HSE predicts that rhombohedral Ba<sub>3</sub>LaSb<sub>3</sub> (R3c) (wavelength: 365) has a 365 nm refractive index calculated with the HSE06 hybrid functional of 2.94 and a Δn at 365 nm (HSE06 bands) of 0.178. r2SCAN+U+rVV10 with independent particles and r2SCAN+U+rVV10's gap, where absorption reaches 1 per μm gives orthorhombic CuGeO<sub>3</sub> (remark: by direct transitions alone, 0.38 eV above the indirect gap) a photon energy at α = 1 × 10⁴ cm⁻¹ of 2.82 eV. HSE gives trigonal MgMnTeO<sub>6</sub> (P-31c) a largest atomic magnetic moment of 2.58 μ_B, a magnetization of 0.00 T and a lowest energy among non-FM spin configurations, referenced to FM of -3 meV per magnetic atom. r2SCAN+rVV10 predicts that tetragonal SrY<sub>3</sub>Te<sub>4</sub> (I4/mmm) has an E<sub>form</sub> of -1.62 eV per atom.